{"formula": "Cd3SeTe2", "sg": "Imm2", "case": "(010) surface, 6.9 Å film", "xc": "PBEsol", "remark": "doubtful: it includes the strain energy of another functional's geometry", "surface energy [J/m²]": 0.30}
{"formula": "tetragonal SrHfO3", "sg": "I4/mcm", "case": "(100) surface, 11.4 Å film", "xc": "PBEsol", "ionization potential [eV]": 6.10}
{"formula": "rhombohedral indium(III) sulfide (In2S3)", "sg": "R-3c, No. 167", "case": "(0001) slab, 11.7 Å film", "xc": "PBE", "ionization potential [eV]": 6.71}
{"formula": "TaV2C3", "sg": "P-62c", "xc": "PET-OMat-S (machine-learned potential)", "shear modulus (Hill average) [GPa]": 149.3, "Young's modulus (Hill average) [GPa]": 383.1, "elastic constant C11 [GPa]": 485.0, "elastic constant C12 [GPa]": 170.6, "elastic constant C13 [GPa]": 160.8, "elastic constant C33 [GPa]": 724.8}